[DFT-r2SCAN] asymmetric high-angle Σ27 GB in fcc Ir (35.4°) with (1 -4 1) and (-11 -4 5) terminating planes and interstitial O, site ranked 88 of 123 from the most stable by a learned potential, 1.06 solute atoms per nm² (remark: not checked against measurements): ΔE_seg (reference: solute at its most stable site in bulk Ir, negative = favourable) = -0.22 eV